Computed values

PtAlSn (F-43m) by PBEsol => ΔE_mix vs. Fm-3m PtSn2 and Fm-3m PtAl2 10.37 meV per atom